Compound & Case & Method & Remark & Result \\
\hline
short-circuited TiN(111)/Hf$_{0.5}$Zr$_{0.5}$O$_{2}$(001)/TiN(111) capacitor with a polar Pca2_1 film and Ti-terminated electrodes & 8 cation planes thick, ordered alloy, rock-salt TiN strained to fit the film, abrupt single-domain model, polarization counted from cubic fluorite, with Nb in place of all the outermost cations and 1/2 O added for each outermost cation at its top interface, polarized away from the top interface, at the interface that the polarization points toward & r2SCAN+rVV10 & not checked against measurements; the film became distorted at an interface; the film reconstructed here & surface density of contacts between the film's O and the electrode's Ti 22.7 per nm²; closest O(film)···Ti(electrode) contact 2.08 Å; average O(film)–Ti(electrode) contact distance 2.18 Å; surface density of contacts between the film's Hf and the electrode's Ti 11.4 per nm²; closest Hf(film)···Ti(electrode) contact 2.86 Å; average Hf(film)–Ti(electrode) contact distance 3.20 Å \\
short-circuited capacitor of tetragonal P4mm PbZr$_{0.5}$Ti$_{0.5}$O$_{3}$(001) with TiC(001) electrodes & 16 cation planes thick, ending in (Zr,Ti)O2 below and PbO above, ordered alloy, rock-salt TiC strained to fit the film, abrupt single-domain model, polarized away from the top interface, at the interface that the polarization points away from & r2SCAN+rVV10 & not checked against measurements; the electrode is strained by up to 7.7% & surface density of contacts between the film's O and the electrode's Ti 6.3 per nm²; closest O(film)···Ti(electrode) contact 1.82 Å; average O(film)–Ti(electrode) contact distance 1.83 Å; surface density of contacts between the film's Pb and the electrode's Ti 25.2 per nm²; closest Pb(film)···Ti(electrode) contact 3.20 Å; average Pb(film)–Ti(electrode) contact distance 3.49 Å \\